First-principles data

Mo2AlN [P63/mmc, no. 194] / DFT (PBEsol) / mean density of states in a window of roughly ±0.2 eV centred on EF: 0.790 states/eV per atom
Ir2Pd2SbAs [P4mm, no. 99] / HISS / mean density of states in a window of roughly ±0.2 eV centred on EF: 0.112 states/eV per atom
La2PdAs2 [P63/mmc, no. 194] / WC / mean density of states in a window of roughly ±0.2 eV centred on EF: 0.234 states/eV per atom
hexagonal YSi2, ε_[0001] = +2%, uniaxial / DFT (PBEsol) / mean density of states in a window of roughly ±0.2 eV centred on EF: 0.578 states/eV per atom / mean carrier speed at the Fermi energy: 6.996 10⁵ m/s / stress along the uniaxial loading direction (positive for tension): 2.244 GPa
rock-salt GaTe [Fm-3m, no. 225] / r2SCAN meta-GGA / mean density of states in a window of roughly ±0.2 eV centred on EF: 0.385 states/eV per atom / mean carrier speed at the Fermi energy: 11.67 10⁵ m/s
fcc Ir, shear strain of +1.5% between the [110] and [001] directions / HSE06 hybrid DFT / mean density of states in a window of roughly ±0.2 eV centred on EF: 0.662 states/eV per atom / mean carrier speed at the Fermi energy: 10.32 10⁵ m/s
Pt2Cu3Au3 [P2/m, no. 10] / vdW-DF-cx / mean density of states in a window of roughly ±0.2 eV centred on EF: 0.393 states/eV per atom
TaGeW2Si2 [Amm2] / TM / mean density of states in a window of roughly ±0.2 eV centred on EF: 0.568 states/eV per atom
TiPt8 [I4/mmm], -3% uniaxial strain along [110], other dimensions held / r2SCAN meta-GGA / mean density of states in a window of roughly ±0.2 eV centred on EF: 0.860 states/eV per atom / ΔE vs. the undeformed cell: 16.18 meV atom⁻¹ / stress along the uniaxial loading direction (positive for tension): -11.71 GPa
AgInSn [P4mm, no. 99], under 4 GPa / WC / mean density of states in a window of roughly ±0.2 eV centred on EF: 0.422 states/eV per atom
Ti6NiPt [Pm-3] / HSE06 hybrid DFT / mean density of states in a window of roughly ±0.2 eV centred on EF: 0.783 states/eV per atom
MoP2 [C2/m, no. 12] / r2SCAN meta-GGA / mean density of states in a window of roughly ±0.2 eV centred on EF: 0.221 states/eV per atom / structural energy difference relative to the Cmc21 form: 35.26 meV atom⁻¹
Si2CGe [Pmc21, no. 26], -1.5% (100) biaxial strain / r2SCAN meta-GGA / mean density of states in a window of roughly ±0.2 eV centred on EF: 0.051 states/eV per atom / ΔE vs. the undeformed cell: 7.162 meV atom⁻¹ / mean biaxial stress (tension positive): -5.195 GPa
TiSnSSe3 [Cm], +1% biaxial strain in the (100) plane / HSE06+D3(BJ) / mean density of states in a window of roughly ±0.2 eV centred on EF: 0.105 states/eV per atom
MgSc4Al5 [P4/mmm], +3% biaxial strain in the (001) plane, other dimensions held / r2SCAN meta-GGA / mean density of states in a window of roughly ±0.2 eV centred on EF: 0.546 states/eV per atom / ΔE vs. the undeformed cell: 16.68 meV atom⁻¹ / mean biaxial stress (tension positive): 4.390 GPa
HfV2C2 [Immm, no. 71] / LAK / mean density of states in a window of roughly ±0.2 eV centred on EF: 0.333 states/eV per atom
PdPtNi4B2 [Amm2, no. 38] / HSE06 hybrid DFT (remark: doubtful: it relaxed to a cell whose proportions differ from the given one's by over 8%) / mean density of states in a window of roughly ±0.2 eV centred on EF: 0.321 states/eV per atom
RuH3 [Pm-3m, no. 221], keeping the FeH3 lattice / r2SCAN meta-GGA / mean density of states in a window of roughly ±0.2 eV centred on EF: 0.233 states/eV per atom / mean carrier speed at the Fermi energy: 8.006 10⁵ m/s / elastic stiffness c11: 1111 GPa / elastic stiffness c44: 108.3 GPa
Au5Zn [P-62m, no. 189] / AM05 / mean density of states in a window of roughly ±0.2 eV centred on EF: 0.270 states/eV per atom
La2Pt2Pd4B [I4/mmm, no. 139], +1% (001) biaxial strain / OFR2 / mean density of states in a window of roughly ±0.2 eV centred on EF: 0.467 states/eV per atom
Nb3MoC4 [R-3m, no. 166] / HSE06 hybrid DFT / mean density of states in a window of roughly ±0.2 eV centred on EF: 0.308 states/eV per atom
Rh3Cu7 [Cm, no. 8] / DFT (PBEsol) / mean density of states in a window of roughly ±0.2 eV centred on EF: 0.815 states/eV per atom
BaO2 [I41/amd, no. 141] / DFT-LDA / mean density of states in a window of roughly ±0.2 eV centred on EF: 1.381 states/eV per atom / structural energy difference relative to the I4/mmm form: 1103 meV atom⁻¹
CaAg2 [Imma, no. 74], ε_biax = +2% in the (001) plane, all other strains zero / DFT (PBEsol) / mean density of states in a window of roughly ±0.2 eV centred on EF: 0.387 states/eV per atom / ΔE vs. the undeformed cell: 6.132 meV atom⁻¹ / mean biaxial stress (tension positive): 2.154 GPa
GaCoF6 [R-3], +1.5% uniaxial strain along [0001], other dimensions held / r2SCAN meta-GGA (remark: doubtful: the run may have ended in a false, metastable or unconverged electronic or spin state) / mean density of states in a window of roughly ±0.2 eV centred on EF: 0.649 states/eV per atom
RuO2 [C2/m, no. 12], +1% (001) biaxial strain / WC / mean density of states in a window of roughly ±0.2 eV centred on EF: 0.559 states/eV per atom
Ti5Al2C3 MAX phase, ε_biax = +2% in the (11-20) plane, all other strains zero / HSE12 / mean density of states in a window of roughly ±0.2 eV centred on EF: 0.214 states/eV per atom
LuSc2ZnN [P4/mmm, no. 123] / mBEEF / mean density of states in a window of roughly ±0.2 eV centred on EF: 0.640 states/eV per atom
Ir7Al3 [C2/m, no. 12], -2% (010) biaxial strain / MS-PBEl / mean density of states in a window of roughly ±0.2 eV centred on EF: 0.458 states/eV per atom
CdZr3O [Cmcm, no. 63], keeping the MgZr3O lattice / DFT (PBEsol) / mean density of states in a window of roughly ±0.2 eV centred on EF: 0.741 states/eV per atom / G_VRH: 58.08 GPa / Hill-averaged Young's modulus: 149.9 GPa / isotropic Poisson ratio (VRH): 0.290 / speed of sound (longitudinal, polycrystalline): 5.157 km s⁻¹ / transverse acoustic velocity vT in polycrystalline form: 2.802 km s⁻¹
La3LuCo4Sn2 [Amm2, no. 38], under 1.5 GPa / BEEF-vdW / mean density of states in a window of roughly ±0.2 eV centred on EF: 0.983 states/eV per atom / near-EF spin polarization: -24.03 % / maximum local spin moment: 0.746 μB
InScBi [P4/nmm, no. 129] / WC / mean density of states in a window of roughly ±0.2 eV centred on EF: 0.908 states/eV per atom